Calculated properties

formula, space group, system, functional, remark, maximum PF/τ at 300 K [×10¹⁰ W/(m K² s)], maximum PF/τ at 600 K [×10¹⁰ W/(m K² s)], maximum PF/τ at 900 K [×10¹⁰ W/(m K² s)]
Bi2OS2, "Cmc21, #36", n-type carriers, r2SCAN with spin–orbit coupling, "The undoped crystal's own electrons and holes change the coefficient by 10 μV/K or more up to 10¹⁸ per cm³ at 900 K, and the second set's often at heavier doping and lower temperature too. Those values hang on the gap, and on giving electrons and holes the same relaxation time. r2SCAN usually makes a gap too narrow. HSE06 gives these bands a gap of 1.29 eV", 4.3, 15, 27
Bi(HSeO3)(SeO3), "Cc, #9", valence-band holes, r2SCAN with spin–orbit coupling, -, 10, 12, 13